First-principles data

Compound & Space group & Functional & Result \\
\hline
Sc2Hf5O13 & R3, #146 & r²SCAN & density ρ 8.74 g/cm3; atomization energy per atom 7.61 eV per atom \\
GaSi2P & R3m, #160 & r²SCAN & density ρ 3.22 g/cm3; decomposition energy (negative if stable) 28 meV per atom; atomization energy per atom 4.12 eV per atom \\
Ta5Sn2Ge & I4/mcm, #140 & r²SCAN & density ρ 13.95 g/cm3; decomposition energy (negative if stable) 62 meV per atom; atomization energy per atom 6.35 eV per atom; DOS(E_F) 0.45 per eV per atom \\
AlSiAsO5 & C2/m, #12 & r²SCAN & density ρ 3.25 g/cm3; decomposition energy (negative if stable) 68 meV per atom; atomization energy per atom 5.67 eV per atom \\
SrHfS2 & P63/mmc & r²SCAN & density ρ 6.48 g/cm3; decomposition energy (negative if stable) 334 meV per atom; atomization energy per atom 5.26 eV per atom; DOS(E_F) 0.38 per eV per atom \\
CaY3C6 & R3c, #161 & r²SCAN & density ρ 4.38 g/cm3; decomposition energy (negative if stable) 106 meV per atom; atomization energy per atom 6.33 eV per atom; DOS(E_F) 0.39 per eV per atom \\
SbAsO4 & C2/c & r2SCAN+rVV10 & density ρ 5.88 g/cm3; decomposition energy (negative if stable) 102 meV per atom; atomization energy per atom 4.21 eV per atom \\
Ir3Sn2Sb & P-62m, #189 & r²SCAN & density ρ 12.96 g/cm3; decomposition energy (negative if stable) 109 meV per atom; atomization energy per atom 5.24 eV per atom; DOS(E_F) 0.39 per eV per atom \\